Simulation summary

At the SevenNet-l3i5 (machine-learned potential) level, a neutral vacancy on the Al sublattice (V_{Al}) (13-fold site) in LaIr2CoAl4 (R-3m, #166) (32-atom simulation cell, with respect to the elemental phases) shows a formation energy of 3.32 eV.
According to GGA-PBEsol, a neutral Mo-on-Mg antisite in MgZr2Mo (P4/mmm) (32-atom cell, from the pure elements) has a formation energy of 0.54 eV.
At the r²SCAN level, neutral antisite Zr on the Ti sublattice (Zr_{Ti}) (site 2 of 3) in ordered Zr0.625Ti0.375N (P2/m, #10) (32-atom simulation cell, with respect to the elemental phases) shows a formation energy of -0.01 eV.
At the HSE level, a neutral vacancy on the Ag sublattice (V_{Ag}) in AgMnInTe3 (P1, #1) (36-atom simulation cell, with respect to the elemental phases) (remark: doubtful: it includes the strain energy of another functional's geometry) shows a formation energy of 1.25 eV.
At the MACE-MPA-0 (machine-learned potential) level, a neutral vacancy on the Au sublattice (V_{Au}) (8-fold site) in Sr2Au3Ga4Bi (P-4m2, #115) (30-atom simulation cell, with respect to the elemental phases) shows a formation energy of 0.70 eV.
According to GGA-PBEsol, a neutral Hg vacancy (site 3 of 3) in Cd3Hg3SeTe5 (Pmm2) (24-atom cell, from the pure elements) has a formation energy of 1.97 eV.
At the r²SCAN level, a neutral As interstitial in Y8As4PSe3 (R-3m) (32-atom cell, from the pure elements) shows a formation energy of 3.45 eV.
According to r²SCAN, neutral antisite Si on the vanadium sublattice (Si_{V}) (site 1 of 5) in V12NiSi3 (Pmmm, #47) (32-atom simulation cell, with respect to the elemental phases) has a formation energy of -0.64 eV.
At the HSE level, a neutral Sn-on-Te antisite (site 2 of 3) in Sn4GeTe5 (C2/m) (30-atom cell, from the pure elements) (remark: doubtful: it includes the strain energy of another functional's geometry) shows a formation energy of 1.45 eV.
According to r²SCAN, a neutral vacancy on the Se sublattice (V_{Se}) in HfSe (P63/mmc, #194) (36-atom supercell, Se-rich conditions) has a formation energy of 3.93 eV.
At the GGA-PBEsol level, neutral antisite Si on the Ni sublattice (Si_{Ni}) in CoNiCuSi (F-43m, #216) (32-atom simulation cell, with respect to the elemental phases) shows a formation energy of 1.58 eV.
According to GGA-PBEsol, a neutral vacancy on the Ga sublattice (V_{Ga}) (site 1 of 4) in Ga9NAs8 (P31m, #157) (36-atom simulation cell, with respect to the elemental phases) (remark: doubtful) has a formation energy of 2.75 eV.